Simulation summary

(112̄0)-oriented Co₂NiCu₃ surface (P3m1), 4.9 Å thick film by PBEsol -> E_vac − EF 4.54 eV
CoSe, As substituting for Se in a sheet, 1 in 18 by LDA -> E_vac − EF 4.47 eV
(101̄0)-oriented YScPt surface (P6̄2m), 6.1 Å thick film by HSE06 -> E_vac − EF 2.98 eV
Y₄Ga₂N, (001)-cut slab, slab thickness of about 15 Å, surface indexed in the ordered cell by PBEsol+SOC -> E_vac − EF 2.86 eV
(001)-oriented Hf₂BN surface (Cmcm), 9.5 Å thick film by mBEEF -> E_vac − EF 3.58 eV
PtPdTe4 (C2/m), (110) surface, 7.9 Å film by r2SCAN+D3(BJ) -> E_vac − EF 4.80 eV
NbS₂ (P6̄m2), freestanding sheet, 2L by rVV10 -> E_vac − EF 6.24 eV
Mg3VRh4 (P4/mmm), (110) surface, 6.5 Å film by PBEsol -> E_vac − EF 4.51 eV
MnFe4 (R-3m), (0001) surface, 12.1 Å film by PBEsol -> E_vac − EF 4.24 eV
YbAu2Si2 (I4/mmm), (100) surface, 4.3 Å film by HSE03 (remark: doubtful) -> E_vac − EF 4.23 eV
(110)-oriented Ti₅Ni₃ surface (P4/mmm), 8.4 Å thick film by r2SCAN+rVV10 -> E_vac − EF 4.06 eV
(110)-oriented TiCrMnAl surface (F4̄3m), 4.2 Å thick film by rMS-RPBEl (remark: doubtful) -> E_vac − EF 4.02 eV
(010)-oriented La₃As₂S surface (Immm), 9.0 Å thick film by GAM -> E_vac − EF 2.86 eV
Ag₅Sn, (010)-cut slab, roughly 9 Å in thickness, a {110} face of the cubic parent, outermost silver substituted with indium by PBEsol -> E_vac − EF 3.90 eV
(110)-oriented HfRhCuAl surface (F4̄3m), 6.6 Å thick film by optPBE-vdW -> E_vac − EF 4.17 eV
BaMgAg (Pnma), (001) surface, 17.9 Å film by TM -> E_vac − EF 2.31 eV
(010)-oriented FrRbO₄ surface (C2/m), 6.4 Å thick film by r2SCAN+D3(BJ)-ATM -> E_vac − EF 3.88 eV
Y2InSn2 (P4/mbm), (100) surface, 7.7 Å film by HISS -> E_vac − EF 3.52 eV
La2PtSe (P63/mmc), (11-20) surface, 10.3 Å film by vdW-DF2 -> E_vac − EF 3.40 eV
Sr3Al2Ge2 (Immm), (010) surface, 12.0 Å film by optB88-vdW -> E_vac − EF 2.48 eV
(100)-oriented Hf₂Zr₂CN surface (Cmmm), 11.3 Å thick film by r²SCAN -> E_vac − EF 3.44 eV
Nb4Mo, (110) film, about 10 Å thick ({310} on the underlying cubic axes), with Ni for the outermost Nb by HSEsol -> E_vac − EF 4.15 eV
(110)-oriented MgTaNi₂ surface (P4/mmm), 8.7 Å thick film by r²SCAN -> E_vac − EF 4.21 eV
(101)-oriented Pt₅Al surface (P4/mmm), 10.8 Å thick film by PBEsol -> E_vac − EF 5.32 eV
(001)-oriented NaRuPb₂O₆ surface (P2₁/c), 16.1 Å thick film by PBEsol (remark: doubtful) -> E_vac − EF 4.45 eV
Nb₃WSe₈, neutral point defect v(Nb) (site 1 of 3) in a sheet, 36 atoms/cell by HSE06 -> E_vac − EF 5.64 eV
(0001)-oriented GaP surface (R3̄m), 19.1 Å thick film by WC -> E_vac − EF 4.65 eV; vs expt.: GaP (F-43m): work function 4.8 eV
(100)-oriented MoCoGa surface (I4mm), 11.0 Å thick film by PBEsol -> E_vac − EF 4.13 eV
SrPt3Si2 (P63/mmc), (10-10) surface, 10.9 Å film by SCAN+rVV10 -> E_vac − EF 4.39 eV
MgPtPdGe (F-43m), (110) surface, 4.4 Å film by r²SCAN -> E_vac − EF 3.98 eV
MnPd2Ga (I4/mmm), (100) surface, 7.9 Å film by r²SCAN -> E_vac − EF 4.37 eV
Sc4Bi2O (I4/mmm), (100) surface, 6.4 Å film by HISS -> E_vac − EF 3.39 eV